Simulation summary

According to PBE, NbMoCN [P3m1, trigonal] (P3m1 order with 25% unlike pairs) has a volume of 10.5 Å³/atom.
According to PET-MAD-S 1.6 (machine-learned potential), CaAl₂ [P6/mmm, hexagonal] (started as P6/mmm) (remark: without LO-TO splitting) has a highest zone-center phonon frequency of 348 cm-1.